Simulation summary

Compound	System	Functional	Remark	¹¹⁵In quadrupole coupling C_Q (eQV_zz/h) [MHz]	EFG asymmetry parameter η
a-InGaZnO$_{4}$ model prepared by cooling at 3 K/ps	In atom (bonded to 6 O; 3.70 Å from the defect) at interstitial H (charge +1; as a hydroxyl; nearest metals Ga at 2.3 Å, In at 2.5 Å, In at 2.8 Å, In at 3.1 Å and Zn at 3.2 Å)	r2SCAN meta-GGA	such values missed their lab check, which had only other elements; a learned potential made the glass	114	0.62